Simulation summary

Cu3Ga4AsSe6 (R3) was studied in DFT (r2SCAN), where its electron DOS mass equals 0.08 mₑ, its m*_e along the lightest axis equals 0.09 mₑ, its effective electron mass m_n* in the direction of largest mass equals 0.09 mₑ, its energy of the next band above the CBM at the same k-point, relative to the CBM equals 2.27 eV, its DOS effective mass m_d* for holes equals 2.32 mₑ and its m_h* along the lightest direction equals 0.75 mₑ. CaHBr (P4/nmm) was studied in r2SCAN+rVV10, where its electron DOS mass equals 0.89 mₑ, its m*_e along the lightest axis equals 0.55 mₑ, its effective electron mass m_n* in the direction of largest mass equals 2.68 mₑ, its energy of the next band above the CBM at the same k-point, relative to the CBM equals 0.70 eV, its DOS effective mass m_d* for holes equals 1.46 mₑ and its m_h* along the lightest direction equals 0.47 mₑ. Ca2InTa3O10 (No. 123) was studied in DFT (r2SCAN), where its electron DOS mass equals 0.89 mₑ, its m*_e along the lightest axis equals 0.30 mₑ, its energy of the next band above the CBM at the same k-point, relative to the CBM equals 0.27 eV, its DOS effective mass m_d* for holes equals 3.94 mₑ, its m_h* along the lightest direction equals 1.16 mₑ and its splitting between the top two valence bands at the VBM equals 0.81 eV. SiPCl (No. 160) was studied in r2SCAN+rVV10, where its electron DOS mass equals 2.10 mₑ, its m*_e along the lightest axis equals 0.23 mₑ, its effective electron mass m_n* in the direction of largest mass equals 2.84 mₑ, its energy of the next band above the CBM at the same k-point, relative to the CBM equals 0.51 eV, its DOS effective mass m_d* for holes equals 2.43 mₑ and its m_h* along the lightest direction equals 0.46 mₑ.